First-principles data

| formula | system | theory | remark | highest occupied level of the slab's upper half (relative to vacuum) [eV] | lowest unoccupied level of the slab's upper half (relative to vacuum) [eV] |
|---|---|---|---|---|---|
| reconstructed, F-bearing fluorinated monoclinic HfO2(-111) after substitution of F for O (4.6 O sites per nm², 2 F per site) | 1.31 nm² cell | HSE06//r2SCAN+rVV10 | a rebuilt layer, which a real surface needn't reach | -10.74 | -3.78 |
| HBr-adsorbed a-InGaZnO4 (1.7 HBr/nm², initially bare surface) | 1.16 nm² cell | HSE06//r2SCAN+rVV10 | a rebuilt layer, which a real surface needn't reach; one patch of a glass that a learned potential made | -7.99 | -5.12 |